Calculated properties

With r2SCAN with HSE06 band edges, we obtain for Cu$_{Mg}$ in B1 magnesium monoxide (remark: a charge may not be stable; the carriers may be the host's own; this method missed its lab check) a highest stable charge of 2 e. Calculations on P on N's site in h-BN (P63/mmc) with r2SCAN+rVV10 with HSE06 band edges yield a highest stable charge of 1 e. Calculations on Co$_{Be}$ in wurtzite beryllium monoxide (P6$_3$mc, #186) with DD-RSH-CAM (remark: the carriers may be the host's own; a charge may not be stable; this method missed its lab check) yield a highest stable charge of 2 e. Calculations on Li$_{Si}$ in c-elemental silicon with DD-RSH-CAM yield a highest stable charge of 1 e. With DD-RSH-CAM, we obtain for F$_{O}$ in trigonal lithium metaniobate (remark: a further charge may be stable; this method missed its lab check) a highest stable charge of 1 e and a lowest stable charge of 0.00 e. Calculations on Nb on Ga's site in ZnInGaO4 (R3m) with DD-RSH-CAM (remark: a further charge may be stable) yield a highest stable charge of 2 e and a lowest stable charge of 0.00 e. Calculations on Cl$_{i}$ in 3C-carborundum (F-43m, #216) with r2SCAN with HSE06 band edges (remark: a lower state may be missing) yield a highest stable charge of 1 e and a lowest stable charge of 0.00 e. With HSE, we obtain for La on Mo's site in 2H-MoS2 (P63/mmc) (remark: not checked against measurements) a highest stable charge of 0.00 e. Calculations on O$_{i}$ in cubic aluminium antimonide with HSE (remark: a further charge may be stable; a lower state may be missing; this method missed its lab check) yield a highest stable charge of 0.00 e and a lowest stable charge of -2 e. With DD-RSH-CAM, we obtain for Mo$_{Ge}$ in alpha-quartz germanium oxide (remark: a further charge may be stable) a highest stable charge of 2 e and a lowest stable charge of 0.00 e. Calculations on P$_{i}$ in zinc telluride (F-43m, #216) with DD-RSH-CAM (remark: a lower state may be missing; a further charge may be stable; this method missed its lab check) yield a highest stable charge of 1 e and a lowest stable charge of -1 e. With HSE, we obtain for W$_{Sn}$ in romarchite (tin(II) oxide) (remark: a further charge may be stable; this method missed its lab check) a highest stable charge of 2 e and a lowest stable charge of 0.00 e. With r2SCAN+rVV10 with HSE06 band edges, we obtain for Ta$_{i}$ in zincblende indium monoantimonide (F-43m, #216) (remark: a lower state may be missing; a further charge may be stable; this method missed its lab check) a highest stable charge of 2 e and a lowest stable charge of 1 e. With r2SCAN with HSE06 band edges, we obtain for Pb$_{Zr}$ in monoclinic zirconium oxide (remark: a further charge may be stable) a highest stable charge of 0.00 e and a lowest stable charge of -2 e. Calculations on Ba$_{Ti}$ in rutile titanium(IV) oxide with HSE (remark: a further charge may be stable) yield a highest stable charge of 0.00 e and a lowest stable charge of -2 e. Calculations on H$_{Te}$ in tellurium-I with r2SCAN+rVV10 with HSE06 band edges (remark: this method missed its lab check) yield a highest stable charge of 1 e and a lowest stable charge of -1 e. Calculations on As$_{Ga}$ in beta-gallia (C2/m, #12) (on the 4i site with 6 O neighbours at a mean 2.00 Å) with r2SCAN with HSE06 band edges (remark: a further charge may be stable) yield a highest stable charge of 2 e and a lowest stable charge of 0.00 e. Calculations on In$_{Zr}$ in hafnium zirconate (P2$_1$, #4) (an ordered alloy) with r2SCAN with HSE06 band edges (remark: the carriers may be the host's own; a charge may not be stable; this method missed its lab check) yield a highest stable charge of 1 e. Calculations on F$_{i}$ in hexagonal gallium mononitride with r2SCAN with HSE06 band edges (remark: a lower state may be missing) yield a highest stable charge of 1 e and a lowest stable charge of -1 e. With r2SCAN with HSE06 band edges, we obtain for Zn$_{i}$ in tetraboron carbide (Cm, #8) (remark: a lower state may be missing) a highest stable charge of 2 e and a lowest stable charge of -2 e. Calculations on Zn$_{Sn}$ in rutile tin(IV) oxide (P4$_2$/mnm, #136) with HSE (remark: a further charge may be stable) yield a highest stable charge of 1 e and a lowest stable charge of -2 e. Calculations on Cl$_{Se}$ in alpha-arsenic(III) selenide (on the 4e site with 2 As neighbours at a mean 2.41 Å) with HSE (remark: this method missed its lab check) yield a highest stable charge of 1 e and a lowest stable charge of -1 e. Calculations on Cu$_{Ge}$ in alpha-germanium(II) telluride (R3m, #160) with DD-RSH-CAM (remark: this method missed its lab check) yield a highest stable charge of 0.00 e and a lowest stable charge of -1 e. Calculations on Ni on Ge's site in diamond-cubic Ge (Fd-3m) with r2SCAN with HSE06 band edges (remark: a further charge may be stable; this method missed its lab check) yield a highest stable charge of 0.00 e. With r2SCAN with HSE06 band edges, we obtain for Li on Al's site in CuAu-ordered GaAlAs2 (P-4m2) (an ordered alloy) (remark: a further charge may be stable) a highest stable charge of 0.00 e and a lowest stable charge of -2 e. Calculations on Br$_{O}$ in B-tantalum(V) oxide (on the 4e site with 2 Ta neighbours at a mean 1.91 Å) with r2SCAN with HSE06 band edges (remark: a further charge may be stable; this method missed its lab check) yield a highest stable charge of 3 e and a lowest stable charge of 0.00 e. Calculations on Si$_{In}$ in bixbyite indium sesquioxide (Ia-3, #206) (on the 8a site with 6 O neighbours at a mean 2.18 Å) with DD-RSH-CAM (remark: a further charge may be stable; this method missed its lab check) yield a highest stable charge of 1 e and a lowest stable charge of 0.00 e. With HSE, we obtain for K$_{Y}$ in C-type yttrium(III) oxide (on the 8a site with 6 O neighbours at a mean 2.28 Å) a highest stable charge of 1 e and a lowest stable charge of -2 e. Calculations on Re$_{Al}$ in sapphire (aluminium oxide) with DD-RSH-CAM (remark: the carriers may be the host's own; a charge may not be stable) yield a highest stable charge of 4 e. Calculations on Be$_{Sc}$ in ScAl$_7$N$_8$ (Cm, #8) (an ordered alloy) with DD-RSH-CAM (remark: a lower state may be missing; the carriers may be the host's own; a charge may not be stable; a further charge may be stable; this method missed its lab check) yield a highest stable charge of 1 e. Calculations on As$_{i}$ in Ge$_4$Se$_3$S (P-1, #2) (an ordered alloy) with DD-RSH-CAM (remark: a lower state may be missing; a charge may not be stable; a further charge may be stable; this method missed its lab check) yield a highest stable charge of 3 e. With HSE, we obtain for Sc on Ge's site in zinc-blende GeSi (F-43m) (remark: not checked against measurements) a highest stable charge of 0.00 e and a lowest stable charge of -1 e.